Simulation summary

magnesium monoxide, Sn substituting for Mg (Sn<sub>Mg</sub>), charge +1, spin 1/2, about Oh symmetry, nucleus: Mg with 6 O at 2.09 to 2.11 Å, 5.96 Å from the atom with the most spin, mean of 12 alike / PBEsol on HSE06 geometries (remark: this charge is never the stable one; the isotropic part lacks core polarization) / isotropic HFCC of magnesium-25 -1.12 MHz / anisotropic ²⁵Mg hyperfine coupling constant b (A∥ = a + 2b) -0.02 MHz
4H-carborundum [#186], Mg–P complex (Mg<sub>Si</sub>–P<sub>C</sub>), 4H polytype, charge 0, spin 1/2, on the quasi-cubic site of C and the quasi-cubic site of Si, about Cs symmetry, nucleus: Mg with 4 C at 2.03 to 2.53 Å and 1 P at 2.34 Å, part of the defect, 2.13 Å from the atom with the most spin / r²SCAN on HSE06 geometries (remark: the isotropic part lacks core polarization) / isotropic HFCC of magnesium-25 2.04 MHz / anisotropic ²⁵Mg hyperfine coupling constant b (A∥ = a + 2b) -3.02 MHz
orthorhombic hafnium dioxide [#29], Mg–Ti complex (Mg<sub>Hf</sub>–Ti<sub>Hf</sub>), charge -1, spin 1/2, about C1 symmetry, nucleus: Mg with 7 O at 2.08 to 2.46 Å, part of the defect, 2.08 Å from the atom with the most spin / DD-PBE0 on HSE06 geometries (remark: this charge is never the stable one; the electron may be partly the host's own; the isotropic part lacks core polarization) / isotropic HFCC of magnesium-25 2.88 MHz / anisotropic ²⁵Mg hyperfine coupling constant b (A∥ = a + 2b) -0.25 MHz